Q: What does DFT-r2SCAN give for ZnLa2Sr in #99?
A: The electrons per atom (filled shells, La 5d) is 2.5, the band centre from the Fermi level (filled shells, La 5d) is -0.92 eV, the electrons per atom (filled shells, La 4f) is 0.1, the band centre from the Fermi level (filled shells, La 4f) is -0.64 eV, the electrons per atom (filled shells, Zn 3d) is 10 and the band centre from the Fermi level (filled shells, Zn 3d) is -7.19 eV.

Task: estimate the r2SCAN+rVV10 result for PdBa2Sb2 in #12.
Answer: electrons per atom (filled shells, Sb 5p) 4.3 and band centre from the Fermi level (filled shells, Sb 5p) -1.74 eV